DFT results

crystal	case	theory	remark	result
polar orthorhombic (space group No. 29) ZrO2 co-substituted with Gd (3.12% of cation sites) and Ga (3.12% of cation sites) plus compensating O-site vacancies (1.56% of O sites)	0 GPa, Zr30GdGaO63 quasirandom supercell, single configuration	r2SCAN+rVV10	-	cell volume per cation 34.03 Å3; mean polar off-site displacement of the anion sublattice from fluorite 0.257 Å
titanium-doped HfO2 in the polar Pca2_1 phase, Ti on 6.25% of cation sites	(001) film, -2% biaxial strain, Hf30Ti2O64 SQS cell, homogeneous polarization switching via the tetragonal phase	r2SCAN+rVV10	-	saddle-point volume per cation site 31.94 Å3; calculated energy band gap (at the transition state) 3.5 eV
zinc blende ZnO with Na on 4.17% of the cation sites and Sc on 4.17% of the cation sites	stress-free, one quasi-random Zn44Na2Sc2O48 cell	r2SCAN+rVV10	-	cell volume per cation 23.80 Å3
tetragonal (P42/nmc) ZrO2 with Mg on 3.12% of the cation sites and Mo on 3.12% of the cation sites	stress-free, one quasi-random Zr30MgMoO64 cell	r2SCAN+rVV10	-	cell volume per cation 33.55 Å3
rock salt Al0.67Sc0.33N with Be on 18.8% of the cation sites and compensating vacancies on 6.25% of the N sites	stress-free, one quasi-random Al23Sc16Be9N45 cell	r2SCAN+rVV10	-	cell volume per cation 18.85 Å3
wurtzite ZnO with Be on 8.33% of the cation sites	stress-free, one quasi-random Zn44Be4O48 cell, uniform polarization reversal through the layered hexagonal structure	r2SCAN+rVV10	-	saddle-point volume per cation site 21.80 Å3; c/a at the transition state 1.352; calculated energy band gap (at the transition state) 1.6 eV
strontium-doped ZrO2 in the polar Pca2_1 phase, Sr on 6.25% of cation sites with compensating V_O on 3.12% of O sites	(001) film, εxx = εyy = 0%, single SQS cell (Zr30Sr2O62)	r2SCAN+rVV10	-	cell volume per cation 34.42 Å3; mean polar off-site displacement of the anion sublattice from fluorite 0.277 Å; in-plane film stress, averaged over the two in-plane directions (tensile > 0) 0.0 GPa
calcium-doped HfO2 in the polar Pca2_1 phase, Ca on 3.12% of cation sites with compensating V_O on 1.56% of O sites	(001) film, -1% biaxial strain, Hf31CaO63 SQS cell, homogeneous polarization switching with polar and spacer layers interchanged	r2SCAN+rVV10	-	saddle-point volume per cation site 32.83 Å3; calculated energy band gap (at the transition state) 4.5 eV
titanium-doped HfO2 in the polar Pca2_1 phase, Ti on 12.5% of cation sites	(001) film, εxx = εyy = +2%, single SQS cell (Hf28Ti4O64)	r2SCAN+rVV10	-	cell volume per cation 33.59 Å3; mean polar off-site displacement of the anion sublattice from fluorite 0.228 Å; in-plane film stress, averaged over the two in-plane directions (tensile > 0) 6.7 GPa
tetragonal (P42/nmc) ZrO2 with Ga on 12.5% of the cation sites and compensating vacancies on 3.12% of the O sites	clamped to the polar phase's (111) plane at +2% biaxial strain, in its own lowest orientation, one quasi-random Zr28Ga4O62 cell	r2SCAN+rVV10	the tetragonal cell is distorted, and is tetragonal only on average	cell volume per cation 34.04 Å3; in-plane film stress, averaged over the two in-plane directions (tensile > 0) 4.1 GPa
sphalerite-structure ZnO:Ca (50 at.% of cations)	0 GPa, Zn24Ca24O48 quasirandom supercell, single configuration	r2SCAN+rVV10	-	cell volume per cation 28.36 Å3
tetragonal P42/nmc HfO2 co-doped with Nb on 12.5% of cation sites and N on 6.25% of anion sites	0 GPa, Hf28Nb4O60N4 quasirandom supercell, single configuration	r2SCAN+rVV10	-	cell volume per cation 33.11 Å3
monoclinic (P21/c) Hf0.5Zr0.5O2 with Ga on 6.25% of the cation sites and compensating vacancies on 1.56% of the O sites	clamped to the polar phase's (001) plane at +2% biaxial strain, in its own lowest orientation, one quasi-random Hf15Zr15Ga2O63 cell	r2SCAN+rVV10	-	cell volume per cation 34.66 Å3; in-plane film stress, averaged over the two in-plane directions (tensile > 0) 0.4 GPa
barium-doped HfO2 in the polar Pca2_1 phase, Ba on 6.25% of cation sites with compensating V_O on 3.12% of O sites	zero stress, one Hf30Ba2O62 SQS supercell, coherent switching, oxygen moving across the cation planes, Pbcm pathway	r2SCAN+rVV10	-	saddle-point volume per cation site 33.27 Å3; calculated energy band gap (at the transition state) 4.1 eV
cadmium-doped HfO2 in the polar Pca2_1 phase, Cd on 3.12% of cation sites with compensating V_O on 1.56% of O sites	0 GPa, Hf31CdO63 quasirandom supercell, single configuration	r2SCAN+rVV10	-	cell volume per cation 33.23 Å3; mean polar off-site displacement of the anion sublattice from fluorite 0.280 Å
tetragonal (P42/nmc) ZrO2 with Al on 12.5% of the cation sites and W on 6.25% of the cation sites	stress-free, one quasi-random Zr26Al4W2O64 cell	r2SCAN+rVV10	the tetragonal cell is distorted, and is tetragonal only on average	cell volume per cation 33.23 Å3